Calculated properties

Task: estimate the r2SCAN result for AgRuF$_{5}$ [C2/c].
Answer: Ag 4d orbital occupancy per atom 9.9, occupied Ag 4d band center relative to the valence band maximum -1.00 eV, Ru 4d orbital occupancy per atom 5.6, occupied Ru 4d band center relative to the valence band maximum -3.79 eV, F 2p orbital occupancy per atom 5.5 and occupied F 2p band center relative to the valence band maximum -4.87 eV

Task: estimate the r2SCAN result for Nb$_{14}$WGe [Cmmm].
Answer: Ge 4p orbital occupancy per atom 2.9 and Ge 4p-band center vs. E$_{F}$ (occupied states) -3.46 eV

Q: What does r2SCAN give for Cu$_{6}$ZnGa [P$\bar{6}$m2]?
A: The d$_{NN}$(Cu–Cu) is 2.55 Å, the closest Cu–Ga contact distance is 2.57 Å and the closest Cu–Zn contact distance is 2.57 Å.

Q: What does r2SCAN give for Pd$_{2}$Ag$_{5}$Ga [Pbam]?
A: The N(E$_{F}$) is 0.30 per eV per atom.

Q: What does r2SCAN give for Sc4Pt3Ag [R-3m]?
A: The Fermi-level DOS including spin-orbit effects is 0.51 per eV per atom.

Q: What does r2SCAN give for Sr$_{2}$CuGe$_{2}$ [C2/m]?
A: The real part of the dielectric constant at a wavelength of 633 nm is 7.0 and the optical dielectric constant (imaginary part, 633 nm) is 12.

Task: estimate the r2SCAN+rVV10 shifted to the HSE06 gap result for C18H36I20N4 [P-1].
Answer: long-wavelength limit of the optical refractive index n$_{∞}$ 2.43, electronic dielectric constant 5.90, index of refraction at 589 nm 3.14, double refraction at long wavelengths 0.422, birefringence at 589 nm 1.185 and lowest photon energy with direct absorption coefficient α$_{dir}$ ≥ 1 μm⁻¹ 1.77 eV

Task: estimate the r2SCAN result for Zr10CrSb5 [I422].
Answer: N(E$_{F}$) 0.68 per eV per atom

Q: What does r2SCAN give for Ba$_{5}$Zn$_{5}$In [P$\bar{6}$m2]?
A: The mean atoms-in-molecules (AIM) charge on Ba is 1.03 e, the mean atoms-in-molecules (AIM) charge on Zn is -0.61 e and the mean atoms-in-molecules (AIM) charge on In is -2.10 e.

Q: What does r2SCAN give for Ti$_{4}$Co$_{2}$Pt$_{3}$ [P$\bar{3}$m1]?
A: The formation energy is -0.69 eV per atom.

Task: estimate the r2SCAN+rVV10 result for Pb$_{5}$SnSe$_{6}$ [C2/m].
Answer: Pb 6s orbital occupancy per atom 1.9, occupied Pb 6s band center relative to the valence band maximum -7.86 eV, Pb 6p orbital occupancy per atom 1.6, Sn 5s orbital occupancy per atom 1.9, occupied Sn 5s band center relative to the valence band maximum -5.94 eV and Sn 5p orbital occupancy per atom 1.7

Task: estimate the r2SCAN result for Mg$_{4}$B$_{6}$O$_{12}$Se [I$\bar{4}$3m].
Answer: Pugh's ductility index (B/G) 2.26, longitudinal sound velocity 9.42 km s⁻¹, shear sound velocity 4.97 km s⁻¹, average sound velocity 5.56 km s⁻¹, θ$_{Debye}$ 767 K and minimum lattice thermal conductivity 2.3 W m-1 K-1

Task: estimate the r2SCAN+rVV10 result for C12H13N3O5 [P-1].
Answer: electron effective mass for density of states calculations 8.5 mₑ, effective density of states at the conduction band edge at 300 K 6.2e+20 cm⁻³, energy separation between the two lowest conduction bands 0.07 eV, m$_{h}$* 15 mₑ, density of states effective mass of holes 12 mₑ and valence band effective density of states N$_{v}$ at 300 K 1.1e+21 cm⁻³

Q: What does r2SCAN give for Sc$_{5}$Ru$_{6}$Sn [Cmmm]?
A: The interband ε$_{2}$ averaged over 800–2500 nm is 26.

Task: estimate the r2SCAN result for V4ZnAl [P4/mmm].
Answer: d$_{NN}$(V–V) 2.56 Å, closest V–Zn contact distance 2.64 Å and closest V–Al contact distance 2.70 Å

Q: What does r2SCAN+rVV10 give for zinc indium selenide (ZnIn$_{2}$Se$_{4}$) [R3m]?
A: The energy above the convex hull is 66 meV per atom, the cohesive energy is 3.21 eV per atom and the mass per unit volume is 5.55 g/cm3.
Experiment gives ZnIn2Se4 (defect chalcopyrite, I-4) a density of 5.44 g/cm³.

Task: estimate the r2SCAN+U shifted to the HSE06 gap result for CoV$_{5}$O$_{12}$ [P1].
Answer: long-wavelength limit of the optical refractive index n$_{∞}$ 2.75, electronic dielectric constant 7.54, index of refraction at 589 nm 1.65, double refraction at long wavelengths 0.495, birefringence at 589 nm 0.406 and lowest photon energy with direct absorption coefficient α$_{dir}$ ≥ 1 μm⁻¹ 1.01 eV

Task: estimate the r2SCAN result for Y$_{6}$TcO$_{12}$ [R$\bar{3}$].
Answer: average Bader volume per Y atom 12.4 Å3, average Bader volume per Tc atom 9.2 Å3 and average Bader volume per O atom 14.3 Å3

Q: What does r2SCAN give for Mg$_{2}$Pd$_{2}$Zn$_{3}$ [C2/m]?
A: The mean atoms-in-molecules (AIM) charge on Mg is 1.57 e, the mean atoms-in-molecules (AIM) charge on Pd is -1.40 e and the mean atoms-in-molecules (AIM) charge on Zn is -0.12 e.

Task: estimate the r2SCAN result for Y$_{2}$Au$_{3}$Si$_{2}$ [C2/m].
Answer: product of resistivity and electron mean free path along the least favourable axis 47.7 ×10⁻¹⁶ Ω m²

Task: estimate the r2SCAN result for La4InSn3 [Pmm2].
Answer: product of resistivity and electron mean free path along the least favourable axis 157 ×10⁻¹⁶ Ω m²

Q: What does r2SCAN give for Zr$_{2}$TiAuO [P4/mmm]?
A: The plasma frequency is 3.11 eV, the √⟨v_F²⟩ is 3.61 ×10⁵ m/s, the resistivity–mean free path product (ρλ) is 20.2 ×10⁻¹⁶ Ω m², the minimum plasma frequency is 2.28 eV, the largest principal value of ω$_{p}$ is 3.45 eV and the figure of merit ρλ along the optimal transport axis is 17.0 ×10⁻¹⁶ Ω m².

Task: estimate the r2SCAN result for IrInGe [P4/nmm].
Answer: electric field gradient (EFG) V$_{zz}$ at indium nuclei -2.12 ×10²¹ V/m², electric field gradient asymmetry η at the indium nucleus 0.00, magnitude of the In quadrupole coupling constant 39.6 MHz, highest In NQR frequency 6.59 MHz, electric field gradient (EFG) V$_{zz}$ at germanium nuclei 2.20 ×10²¹ V/m² and electric field gradient asymmetry η at the germanium nucleus 0.00

Q: What does r2SCAN give for Sc$_{2}$MnNi$_{3}$ [P6$_{3}$/mmc]?
A: The magnetic moment is 0.59 μB/atom.